Simulation summary

At the PBE0-D3(BJ)//ωB97X-D3(BJ) level, the gas-phase protolysis Zn(C2H5)2 + H2O2 → Zn(C2H5)(OOH) + C2H6 (remark: the same calculation in ωB97M-V missed its lab check on activation energies) shows an enthalpy of activation at 298 K (singlet pathway, from separated reactants) of 47.2 kJ mol⁻¹.
At the PBEsol ΔSCF on r2SCAN+rVV10 geometries level, a surface Rh atom (bonded to 9 Rh, and to 2 C of the adsorbate; 0.2 Å above the adsorbate-free surface's top heavy atom; one of 2 alike) beside intact adsorbed CoCp2 on bare Rh(111) (coverage 1.01 per nm²) (remark: its lab check passed, but had no case like this; partly dissociated, with a bond stretched by over 18%; includes a rearrangement of the slab) shows a BE(Rh 3d5/2) relative to the Fermi edge with single-line experimental calibration of 307.16 eV and a rhodium 3d5/2 core-electron binding energy shift (ΔCEBE) from the same level in the substrate of -0.06 eV.